[rev-vdW-DF2] dissociation of adsorbed Ru(C₂H₅) into adsorbed Ru(CH₃CH) and H on Ru(0001): C-H distance in the transition state (breaking bond) = 1.52 Å, magnitude of the transition state's imaginary frequency (rigid slab) = 853 cm-1, net Bader charge on the adsorbate in the transition state = -0.14 e, zero-point correction to the forward barrier = -0.13 eV